| formula | symmetry | system | theory | a-axis lattice constant [Å] | unit cell dimension c [Å] | mean distance between the dopant and its 6 nearest neighbours [Å] | relative change in mean atomic volume [%] |
|---|---|---|---|---|---|---|---|
| TaSnSe2 | P63/mmc | V substituting for Ta, 1 in 8 | DFT (r2SCAN) | 3.427 | 18.41 | 2.520 | -0.696 |